Relaxed structures from a DFT study of Fe on Ga's site at the Sb core of the 30° Shockley partial in GaSb (F-43m)

They can include metastable forms and reference structures, such as a clean host or a free molecule. Learned potentials proposed many of the starting structures, and made any amorphous part.

The defect in the dipole's cell (FeGa287Sb288, charge -2, net moment 3 μB), relaxed in r2SCAN:
576
Lattice="23.1983 -21.2788 1.0439 21.9976 21.2788 -0.9209 0 0 17.3492" pbc="T T T"
Sb 13.514 10.175 -0.386
Ga 31.076 11.081 -0.313
Sb 18.602 6.636 -0.197
Sb 26.13 6.626 -0.164
Ga 21.111 7.511 -0.163
Ga 28.625 7.511 -0.222
Sb 21.084 10.165 -0.176
Sb 28.594 10.161 -0.226
Ga 23.59 11.046 -0.171
Ga 16.038 11.051 -0.248
Sb 16.069 13.717 -0.219
Ga 26.091 14.59 -0.164
Sb 23.706 3.086 -0.078
Ga 18.66 3.981 -0.126
Ga 26.199 3.974 -0.106
Sb 23.593 13.699 -0.133
Ga 18.593 14.596 -0.143
Sb 26.122 17.235 -0.087
Sb 18.661 17.254 -0.055
Ga 16.453 0.445 0.045
Ga 21.186 18.153 -0.026
Sb 14.017 -0.478 0.116
Ga 23.824 0.433 0.051
Ga 14.018 -3.136 0.289
Ga 29.063 -3.095 0.265
Sb 31.691 -7.505 0.435
Sb 34.226 -3.876 0.433
Ga 11.607 -6.802 0.493
Ga 34.209 -6.563 0.536
Sb 11.609 -4.196 0.5
Sb 9.079 -7.57 0.644
Ga 6.601 -3.112 0.744
Ga 36.773 -3.035 0.929
Sb 6.712 -0.482 1.002
Ga 4.28 0.428 1.032
Sb 44.599 -0.46 1.183
Ga 42.127 0.444 1.247
Sb 4.604 3.084 1.323
Sb 36.935 -0.39 1.407
Ga 7.181 3.919 1.482
Sb 7.192 6.608 1.504
Ga 37.32 4.057 1.622
Sb 37.357 6.696 1.657
Ga 9.716 7.49 1.703
Sb 34.833 3.222 1.825
Ga 32.362 7.571 1.798
Sb 32.342 10.208 1.825
Ga 12.253 11.097 1.755
Sb 12.344 3.023 1.858
Ga 14.836 3.967 1.949
Sb 14.806 6.632 1.866
Sb 29.888 6.638 1.936
Sb 17.31 10.176 1.935
Sb 10.288 -0.582 2.028
Ga 29.947 3.983 2.005
Sb 22.373 6.626 2.015
Ga 17.321 7.514 1.956
Ga 24.874 7.509 2.006
Sb 24.845 10.161 1.994
Ga 19.825 11.054 1.99
Ga 27.343 11.05 1.95
Sb 19.842 13.712 2.029
Sb 27.34 13.698 1.984
Ga 22.353 14.6 2.047
Sb 32.519 -0.434 2.131
Sb 19.937 3.092 2.067
Sb 27.462 3.09 2.066
Ga 22.437 3.972 2.078
Sb 22.41 17.255 2.134
Ga 24.92 18.16 2.113
Sb 25.129 -0.453 2.21
Ga 12.696 0.386 2.224
Ga 20.086 0.441 2.239
Ga 27.62 0.436 2.167
Sb 17.601 -0.447 2.281
Sb 20.27 -18.168 2.384
Ga 22.779 -17.275 2.355
Sb 22.843 -14.616 2.434
Ga 22.83 -6.642 2.44
Sb 22.767 -3.987 2.368
Ga 17.741 -3.1 2.39
Ga 25.269 -3.105 2.374
Ga 17.853 -13.708 2.495
Ga 25.359 -13.737 2.452
Sb 17.855 -11.058 2.519
Sb 25.374 -11.074 2.477
Ga 20.355 -10.177 2.474
Ga 27.889 -10.19 2.526
Sb 20.328 -7.524 2.454
Sb 27.877 -7.529 2.495
Ga 15.308 -6.651 2.53
Sb 15.26 -3.999 2.47
Sb 30.351 -3.978 2.477
Ga 32.861 -3.052 2.53
Ga 30.393 -6.639 2.577
Ga 10.319 -3.169 2.584
Sb 32.942 -11.104 2.688
Ga 12.849 -10.21 2.658
Sb 12.829 -7.57 2.686
Sb 35.476 -7.5 2.74
Ga 34.81 0.708 2.659
Ga 7.829 -6.666 2.826
Sb 7.831 -4.034 2.884
Ga 38.009 -6.653 2.982
Fe 8.149 0.438 2.972
Sb 38.066 -3.991 3.07
Ga 40.616 -3.126 3.167
Sb 3.071 -0.455 3.217
Ga 0.601 0.446 3.283
Sb 40.89 -0.471 3.4
Ga 38.425 0.394 3.503
Sb 8.449 2.95 3.631
Sb 38.543 3.086 3.733
Ga 36.114 7.564 3.845
Ga 10.939 3.887 3.929
Sb 11.006 6.58 3.9
Ga 33.627 4.174 3.985
Sb 33.592 6.781 3.978
Ga 13.511 7.51 4.007
Sb 13.521 10.189 3.952
Ga 31.094 11.068 4.019
Sb 18.594 6.629 4.142
Ga 28.635 7.524 4.111
Sb 28.6 10.173 4.107
Ga 16.04 11.067 4.091
Sb 16.062 13.733 4.124
Sb 16.14 3.091 4.16
Sb 31.209 3.094 4.157
Ga 18.652 3.971 4.215
Ga 26.202 3.973 4.229
Sb 26.141 6.627 4.17
Ga 21.104 7.509 4.176
Sb 21.085 10.165 4.16
Ga 23.592 11.052 4.166
Sb 23.606 13.708 4.202
Ga 18.587 14.601 4.201
Ga 26.109 14.606 4.168
Sb 26.169 17.258 4.247
Ga 31.276 0.412 4.31
Sb 23.711 3.088 4.256
Sb 18.643 17.258 4.297
Ga 21.165 18.154 4.316
Sb 28.806 -0.454 4.391
Sb 21.39 -0.45 4.393
Ga 16.275 0.443 4.422
Ga 23.875 0.437 4.371
Sb 24.015 -18.167 4.515
Ga 26.55 -17.288 4.534
Ga 21.504 -3.103 4.527
Sb 13.779 -0.474 4.52
Ga 19.028 -17.274 4.572
Sb 19.09 -14.616 4.644
Sb 26.61 -14.622 4.621
Ga 21.593 -13.729 4.61
Sb 21.604 -11.07 4.639
Ga 24.112 -10.188 4.64
Sb 24.09 -7.53 4.619
Ga 26.6 -6.651 4.648
Ga 19.074 -6.643 4.623
Sb 19.013 -3.99 4.555
Sb 26.542 -3.995 4.567
Ga 13.991 -3.12 4.637
Ga 29.048 -3.099 4.608
Ga 29.135 -13.733 4.69
Sb 29.159 -11.065 4.708
Ga 16.607 -10.178 4.698
Sb 16.581 -7.529 4.683
Sb 14.12 -11.082 4.791
Ga 31.684 -10.181 4.828
Sb 31.698 -7.502 4.771
Ga 11.54 -6.627 4.836
Sb 11.499 -3.962 4.826
Sb 34.246 -3.878 4.768
Ga 34.218 -6.564 4.869
Sb 9.069 -7.566 4.97
Ga 6.659 -3.05 5.106
Sb 6.952 -0.401 5.12
Ga 36.817 -3.079 5.245
Ga 34.899 0.702 5.171
Ga 4.458 0.433 5.351
Sb 44.518 -0.457 5.552
Ga 42.041 0.446 5.634
Sb 4.622 3.106 5.647
Sb 37.182 -0.46 5.688
Ga 7.173 4.012 5.686
Sb 7.19 6.668 5.833
Ga 37.348 4.061 5.917
Sb 37.368 6.698 5.989
Ga 9.726 7.503 6.023
Sb 34.876 3.2 6.073
Ga 12.256 11.103 6.092
Sb 12.311 3.034 6.18
Sb 14.796 6.618 6.205
Ga 32.355 7.58 6.181
Sb 32.341 10.215 6.182
Ga 14.831 3.947 6.297
Ga 29.938 3.988 6.303
Sb 22.375 6.626 6.349
Sb 29.881 6.642 6.275
Ga 17.313 7.505 6.294
Ga 24.877 7.507 6.338
Sb 17.307 10.169 6.269
Sb 24.843 10.159 6.329
Ga 19.824 11.048 6.326
Ga 27.342 11.042 6.289
Sb 27.329 13.689 6.325
Sb 32.747 -0.376 6.411
Sb 19.944 3.092 6.4
Sb 27.456 3.09 6.405
Ga 22.443 3.972 6.413
Sb 19.846 13.706 6.361
Ga 22.357 14.598 6.378
Ga 24.923 18.161 6.426
Ga 20.117 0.441 6.535
Ga 27.572 0.436 6.549
Sb 22.414 17.254 6.461
Sb 17.638 -0.454 6.55
Sb 25.095 -0.457 6.575
Sb 20.255 -18.166 6.727
Ga 22.769 -17.273 6.693
Sb 22.765 -3.99 6.711
Ga 17.748 -3.106 6.713
Ga 25.265 -3.108 6.715
Ga 12.541 0.422 6.738
Sb 22.837 -14.614 6.772
Ga 17.861 -13.705 6.826
Ga 25.353 -13.727 6.784
Sb 25.375 -11.066 6.813
Ga 20.357 -10.177 6.813
Sb 20.327 -7.524 6.796
Sb 27.887 -7.518 6.832
Ga 22.829 -6.644 6.782
Sb 15.269 -4.01 6.788
Sb 30.375 -3.956 6.808
Sb 17.858 -11.056 6.857
Ga 27.892 -10.181 6.865
Sb 12.834 -7.575 6.945
Ga 15.318 -6.661 6.854
Ga 30.407 -6.623 6.91
Ga 32.89 -3.013 6.851
Sb 32.946 -11.094 7.026
Ga 12.85 -10.214 6.957
Sb 35.473 -7.495 7.083
Ga 10.299 -3.239 7.116
Ga 7.822 -6.704 7.164
Sb 7.808 -4.068 7.238
Ga 38.002 -6.646 7.334
Sb 38.046 -3.982 7.439
Ga 40.591 -3.113 7.518
Sb 3.105 -0.448 7.478
Ga 7.861 0.465 7.466
Ga 0.636 0.453 7.569
Sb 10.251 -0.646 7.731
Sb 40.768 -0.45 7.796
Ga 38.283 0.484 7.941
Sb 8.383 3.079 7.9
Sb 38.514 3.143 8.085
Sb 10.981 6.574 8.237
Ga 36.113 7.567 8.178
Ga 10.961 3.879 8.274
Ga 33.643 4.01 8.296
Sb 33.628 6.666 8.302
Ga 13.501 7.497 8.343
Sb 13.515 10.178 8.288
Sb 28.594 10.158 8.446
Ga 16.039 11.053 8.426
Ga 31.077 11.073 8.358
Sb 16.167 3.086 8.495
Sb 31.176 3.122 8.482
Ga 18.667 3.981 8.549
Sb 18.603 6.637 8.477
Sb 26.13 6.625 8.51
Ga 21.113 7.512 8.512
Ga 28.625 7.508 8.452
Sb 21.087 10.168 8.498
Ga 23.594 11.05 8.503
Sb 16.069 13.718 8.456
Sb 23.596 13.705 8.541
Ga 18.593 14.596 8.531
Ga 26.097 14.595 8.507
Ga 31.404 0.479 8.553
Sb 23.707 3.085 8.595
Ga 26.2 3.973 8.568
Sb 26.122 17.248 8.585
Sb 18.658 17.254 8.62
Ga 21.182 18.154 8.647
Sb 21.34 -0.451 8.742
Sb 28.911 -0.445 8.688
Ga 16.447 0.446 8.723
Ga 23.827 0.432 8.724
Sb 24.02 -18.162 8.845
Ga 26.549 -17.271 8.849
Sb 14.002 -0.481 8.799
Ga 19.025 -17.269 8.917
Ga 21.59 -13.728 8.949
Sb 19.001 -3.989 8.894
Sb 26.553 -3.986 8.902
Ga 21.493 -3.104 8.865
Ga 29.064 -3.095 8.939
Sb 19.085 -14.611 8.985
Sb 26.608 -14.61 8.953
Ga 29.131 -13.723 9.031
Sb 21.608 -11.069 8.977
Ga 16.597 -10.185 9.035
Ga 24.115 -10.186 8.98
Sb 16.567 -7.534 9.023
Sb 24.098 -7.527 8.956
Ga 19.062 -6.643 8.962
Ga 26.608 -6.644 8.985
Ga 14.03 -3.142 8.966
Sb 14.098 -11.064 9.125
Sb 29.156 -11.057 9.053
Sb 31.692 -7.5 9.112
Sb 34.226 -3.874 9.109
Ga 31.683 -10.179 9.166
Ga 11.609 -6.817 9.165
Ga 34.209 -6.561 9.211
Sb 11.618 -4.205 9.161
Sb 9.079 -7.577 9.306
Ga 6.615 -3.126 9.439
Ga 36.773 -3.034 9.604
Sb 6.65 -0.453 9.625
Ga 4.213 0.47 9.725
Sb 44.592 -0.458 9.858
Ga 42.12 0.445 9.923
Sb 4.574 3.115 9.989
Sb 36.933 -0.388 10.08
Ga 7.137 3.977 10.067
Sb 7.18 6.644 10.17
Ga 37.32 4.057 10.296
Sb 37.358 6.695 10.331
Ga 9.717 7.493 10.37
Ga 12.253 11.095 10.429
Sb 12.355 3.041 10.507
Sb 34.833 3.223 10.5
Sb 14.807 6.632 10.538
Ga 32.364 7.566 10.47
Sb 32.344 10.202 10.495
Ga 14.859 3.969 10.624
Sb 29.888 6.637 10.61
Ga 17.324 7.514 10.631
Sb 17.309 10.175 10.609
Ga 27.343 11.042 10.624
Sb 10.356 -0.671 10.663
Sb 19.941 3.091 10.741
Sb 27.463 3.089 10.74
Ga 29.947 3.982 10.679
Sb 22.374 6.626 10.69
Ga 24.875 7.507 10.68
Sb 24.844 10.16 10.668
Ga 19.825 11.053 10.664
Sb 19.841 13.711 10.703
Sb 27.335 13.691 10.657
Ga 22.353 14.598 10.722
Sb 32.518 -0.433 10.806
Ga 27.622 0.436 10.841
Ga 22.441 3.972 10.752
Sb 22.403 17.254 10.809
Ga 24.913 18.152 10.785
Sb 25.131 -0.454 10.883
Ga 12.729 0.43 10.92
Ga 20.093 0.441 10.91
Ga 22.775 -17.271 11.028
Sb 22.769 -3.989 11.043
Ga 25.27 -3.106 11.049
Sb 17.609 -0.45 10.95
Sb 20.267 -18.167 11.06
Sb 22.839 -14.613 11.11
Ga 25.353 -13.731 11.125
Ga 20.356 -10.179 11.148
Sb 20.33 -7.525 11.128
Ga 22.832 -6.644 11.115
Sb 15.27 -4.008 11.144
Ga 17.75 -3.104 11.062
Ga 17.854 -13.709 11.169
Sb 17.856 -11.06 11.193
Sb 25.372 -11.07 11.154
Ga 27.886 -10.183 11.208
Sb 27.876 -7.524 11.175
Ga 15.315 -6.66 11.202
Sb 30.351 -3.977 11.153
Ga 32.861 -3.051 11.205
Ga 12.853 -10.219 11.328
Ga 30.392 -6.638 11.254
Ga 10.337 -3.26 11.275
Ga 34.808 0.709 11.334
Sb 32.94 -11.101 11.364
Sb 12.836 -7.58 11.354
Sb 35.475 -7.502 11.415
Ga 7.832 -6.71 11.497
Sb 7.841 -4.071 11.554
Ga 38.008 -6.654 11.657
Sb 38.063 -3.992 11.745
Ga 8.103 0.441 11.684
Ga 40.612 -3.127 11.842
Sb 3.045 -0.459 11.898
Ga 0.575 0.45 11.965
Sb 40.884 -0.472 12.075
Ga 38.42 0.395 12.177
Sb 8.431 3.059 12.233
Sb 38.541 3.087 12.409
Ga 36.115 7.562 12.519
Ga 10.999 3.872 12.609
Sb 10.992 6.567 12.573
Sb 13.514 10.177 12.627
Ga 33.627 4.174 12.661
Sb 33.591 6.781 12.654
Ga 13.51 7.494 12.682
Ga 31.098 11.055 12.691
Sb 16.149 3.088 12.837
Sb 31.209 3.095 12.832
Sb 18.596 6.629 12.817
Sb 26.141 6.626 12.845
Ga 28.635 7.521 12.785
Sb 21.087 10.166 12.835
Sb 28.6 10.169 12.782
Ga 16.036 11.059 12.766
Ga 23.594 11.051 12.841
Sb 16.058 13.726 12.798
Ga 26.112 14.597 12.846
Sb 23.712 3.088 12.931
Ga 18.66 3.972 12.889
Ga 26.203 3.972 12.904
Ga 21.107 7.509 12.85
Sb 23.606 13.707 12.877
Ga 18.583 14.596 12.876
Sb 26.159 17.252 12.921
Ga 23.878 0.437 13.044
Ga 31.275 0.413 12.985
Sb 18.638 17.254 12.97
Ga 21.159 18.15 12.993
Sb 21.394 -0.451 13.065
Sb 28.805 -0.453 13.066
Ga 16.294 0.44 13.089
Sb 24.006 -18.164 13.192
Ga 19.027 -17.273 13.248
Ga 26.536 -17.275 13.215
Sb 19.016 -3.992 13.23
Sb 26.541 -3.993 13.244
Ga 21.506 -3.103 13.201
Sb 13.8 -0.478 13.194
Sb 19.088 -14.615 13.32
Sb 26.602 -14.614 13.299
Ga 21.591 -13.728 13.287
Sb 21.602 -11.069 13.316
Ga 24.11 -10.187 13.319
Sb 24.089 -7.53 13.296
Ga 19.076 -6.644 13.297
Ga 26.598 -6.648 13.328
Ga 14.005 -3.127 13.307
Ga 29.047 -3.098 13.284
Ga 29.129 -13.737 13.376
Sb 29.158 -11.067 13.389
Ga 16.608 -10.18 13.372
Sb 16.583 -7.533 13.358
Sb 31.697 -7.504 13.447
Sb 34.245 -3.879 13.443
Sb 14.121 -11.084 13.466
Ga 31.683 -10.184 13.507
Ga 11.553 -6.653 13.509
Ga 34.217 -6.566 13.545
Sb 11.521 -3.99 13.517
Sb 9.078 -7.581 13.645
Ga 6.675 -3.146 13.775
Ga 34.898 0.702 13.847
Ga 36.815 -3.079 13.92
Sb 6.919 -0.485 13.895
Ga 4.422 0.435 14.017
Sb 44.502 -0.46 14.23
Ga 42.029 0.447 14.309
Sb 4.605 3.097 14.324
Sb 37.18 -0.461 14.364
Ga 7.157 3.955 14.42
Sb 7.194 6.628 14.501
Ga 37.346 4.062 14.593
Sb 34.876 3.2 14.749
Sb 37.366 6.699 14.666
Ga 9.725 7.485 14.711
Ga 12.252 11.095 14.768
Sb 12.319 3.021 14.869
Sb 14.795 6.616 14.883
Ga 32.355 7.581 14.857
Sb 17.306 10.167 14.943
Sb 32.341 10.215 14.861
Ga 14.837 3.946 14.97
Ga 29.938 3.988 14.979
Sb 22.376 6.626 15.024
Sb 29.881 6.643 14.95
Ga 17.314 7.505 14.969
Ga 24.877 7.505 15.012
Sb 24.843 10.157 15.005
Ga 19.823 11.046 15
Ga 27.342 11.039 14.964
Sb 19.844 13.704 15.035
Sb 27.331 13.685 15.003
Sb 32.746 -0.376 15.086
Sb 19.945 3.092 15.077
Sb 27.455 3.091 15.081
Ga 22.443 3.972 15.088
Ga 22.356 14.595 15.054
Sb 22.412 17.25 15.134
Ga 24.922 18.154 15.111
Sb 17.647 -0.454 15.224
Ga 20.123 0.442 15.206
Ga 27.571 0.437 15.225
Sb 25.093 -0.455 15.251
Sb 20.253 -18.166 15.403
Ga 22.767 -17.272 15.376
Sb 22.835 -14.613 15.45
Sb 22.764 -3.989 15.387
Ga 17.75 -3.107 15.387
Ga 25.264 -3.106 15.391
Ga 12.549 0.402 15.397
Ga 17.86 -13.704 15.503
Ga 25.351 -13.729 15.47
Sb 17.856 -11.055 15.534
Sb 25.374 -11.067 15.491
Ga 20.355 -10.176 15.49
Ga 27.893 -10.185 15.547
Sb 20.326 -7.523 15.473
Sb 27.887 -7.52 15.509
Ga 15.319 -6.661 15.528
Ga 22.827 -6.643 15.458
Sb 15.271 -4.011 15.468
Sb 30.374 -3.957 15.483
Ga 32.889 -3.013 15.526
Ga 12.851 -10.217 15.633
Sb 12.837 -7.58 15.628
Ga 30.406 -6.624 15.586
Sb 32.943 -11.108 15.702
Sb 35.47 -7.502 15.757
Ga 7.829 -6.723 15.838
Ga 10.31 -3.241 15.787
Sb 7.826 -4.094 15.925
Ga 38 -6.65 16.009
Sb 38.044 -3.985 16.113
Ga 40.589 -3.116 16.194
Sb 3.102 -0.459 16.158
Ga 0.635 0.449 16.236
Ga 7.932 0.422 16.201
Sb 10.313 -0.672 16.402
Sb 40.765 -0.452 16.473
Ga 38.281 0.484 16.617
Sb 8.393 3.045 16.61
Sb 38.514 3.143 16.76
Sb 10.982 6.56 16.921
Ga 36.112 7.569 16.855
Ga 10.972 3.862 16.971
Ga 33.642 4.012 16.972
Sb 33.627 6.668 16.979
Ga 13.498 7.494 17.022
Ga 31.403 0.48 17.229
Sb 16.161 3.086 17.176
Sb 31.175 3.123 17.158
Sb 21.336 -0.45 17.42
Sb 28.91 -0.445 17.363
Sb 24.025 -18.168 17.522
Ga 21.491 -3.102 17.54
Ga 19.024 -17.269 17.593
Ga 26.559 -17.288 17.559
Sb 26.613 -14.623 17.629
Ga 21.589 -13.727 17.627
Sb 24.097 -7.527 17.631
Ga 19.058 -6.64 17.638
Sb 18.998 -3.986 17.572
Sb 26.552 -3.985 17.577
Sb 19.084 -14.611 17.661
Ga 29.144 -13.755 17.718
Sb 21.606 -11.068 17.653
Sb 29.162 -11.08 17.723
Ga 16.594 -10.181 17.712
Ga 24.114 -10.185 17.656
Sb 16.564 -7.53 17.701
Ga 26.607 -6.643 17.659
Sb 14.096 -11.061 17.805
Ga 31.682 -10.185 17.842
